Computed values

vdW-DF gives Ti substituting for Sc in CrB-type ScSi in Cmcm (1 in 14) (remark: doubtful: it includes the strain energy of another functional's geometry) a substitution energy E_sub of 0.51 eV.
hybrid DFT (HSE06) predicts that Cd substituting for As in Cu3AsS4 in I-42m (1 in 4) has a substitution energy E_sub of 1.37 eV.
r2SCAN+rVV10 predicts that a Ce atom occupying a La lattice site in LaAuPb in No. 36 (on 1 of 8 sublattice sites) (remark: doubtful: it includes the strain energy of another functional's geometry) has a substitution energy E_sub of 0.30 eV.
PET-OMat-S (machine-learned potential) predicts that Ga substituting for Co in MnCoPtZn in F-43m (1 in 8) has a substitution energy E_sub of -0.11 eV.
optB88-vdW gives S substituting for F in SrPO3F in P21/c (1 in 4) (remark: doubtful: it includes the strain energy of another functional's geometry) a substitution energy E_sub of 5.07 eV.
r2SCAN+SOC gives a Mg atom occupying an In lattice site in InSbSnS in No. 160 (on 1 of 8 sublattice sites) (remark: doubtful: it includes the strain energy of another functional's geometry) a substitution energy E_sub of -0.40 eV.
rev-vdW-DF2 predicts that a Bi atom occupying a Hf lattice site in Sr2HfPtO6 in No. 12 (on 1 of 4 sublattice sites) (remark: doubtful: it includes the strain energy of another functional's geometry) has a substitution energy E_sub of 8.81 eV.
r2SCAN+rVV10 predicts that an In atom occupying a Hg lattice site (2-fold site) in Hg2OCl in No. 2 (on 1 of 16 sublattice sites) has a substitution energy E_sub of -0.86 eV.
DFT (PBEsol) gives a Sn atom occupying a Bi lattice site (9-fold site) in Ba7Bi3O2 in No. 139 (on 1 of 6 sublattice sites) a substitution energy E_sub of 0.48 eV.
DFT (PBEsol) predicts that a Sr atom occupying a La lattice site in LaAuSi in No. 187 (on 1 of 8 sublattice sites) has a substitution energy E_sub of 0.66 eV.
DFT (r2SCAN) gives As substituting for Bi (next to 1 Sb and 5 Se) in Bi3SbSe3 in P21/m (1 in 12) a substitution energy E_sub of 0.66 eV.
DFT (PBEsol) predicts that a Ni atom occupying a Co lattice site in TaCoGe in No. 216 (on 1 of 8 sublattice sites) has a substitution energy E_sub of 0.89 eV.
SCAN predicts that a Na atom occupying a Si lattice site in Cr3Si in No. 223 (on 1 of 8 sublattice sites) (remark: doubtful: it includes the strain energy of another functional's geometry) has a substitution energy E_sub of 6.62 eV.
DFT (r2SCAN) gives an Au atom occupying a Co lattice site in alpha′-CoFe (on 1 of 16 sublattice sites) (remark: doubtful: it includes the strain energy of another functional's geometry) a substitution energy E_sub of 1.59 eV.
DFT (r2SCAN) predicts that Sn substituting for Sb (site 3 of 3) in Ga4AlAs2Sb3 in Cm (1 in 9) has a substitution energy E_sub of 1.04 eV.
r2SCAN+rVV10 predicts that Zr substituting for Bi (site 1 of 2) in Bi2InSb3Te9 in P3m1 (1 in 6) has a substitution energy E_sub of -1.53 eV.
hybrid DFT (HSE06) gives V substituting for Mo (next to 2 Mo and 6 Ta) in Ta3Mo5 in P4/mmm (1 in 20) (remark: doubtful: it includes the strain energy of another functional's geometry) a substitution energy E_sub of 0.26 eV.
hybrid DFT (HSE06) gives a P atom occupying a Si lattice site (site 5 of 6) in Sn2Ge2Si3 in No. 1 (on 1 of 12 sublattice sites) (remark: doubtful: it includes the strain energy of another functional's geometry) a substitution energy E_sub of 0.44 eV.
MACE-MPA-0 (machine-learned potential) gives an Au atom occupying a Ni lattice site in Y3NiAl3 in No. 2 (on 1 of 4 sublattice sites) a substitution energy E_sub of -0.73 eV.
r2SCAN+rVV10 gives a Pb atom occupying an Al lattice site (site 2 of 2) in Ga3Al2P2As3 in No. 8 (on 1 of 6 sublattice sites) a substitution energy E_sub of 2.57 eV.
DFT (PBEsol) predicts that a Fe atom occupying a W lattice site in ordered W0.5Mo0.5Ni in No. 123 (on 1 of 8 sublattice sites) has a substitution energy E_sub of 0.13 eV.
r2SCAN+rVV10 predicts that a Mg atom occupying a Se lattice site (site 3 of 3) in HfSe3 in No. 11 (on 1 of 24 sublattice sites) has a substitution energy E_sub of 2.22 eV.
r2SCAN+D3(BJ)-ATM+SOC predicts that a Si atom occupying a Ge lattice site (4-fold site) in Sr2Ir4InGe3 in No. 21 (on 1 of 9 sublattice sites) has a substitution energy E_sub of -0.29 eV.
DFT (PBEsol) predicts that Al substituting for In (site 2 of 3) in Ag2In5 in I4/mmm (1 in 25) has a substitution energy E_sub of 0.20 eV.